Calculated properties

C5H3Br2N (Pnma, orthorhombic) / r2SCAN+rVV10 / formation energy: 0.07 eV per atom
lanthanum nickel copper silicide (La3Ni2Cu2Si4) (Immm, orthorhombic) / DFT-r2SCAN / shear modulus: 54.6 GPa / elastic modulus (E): 139 GPa / Poisson's coefficient ν: 0.28 / ρ: 6.17 g/cm³ / bulk modulus (K): 103 GPa / A^U: 0.06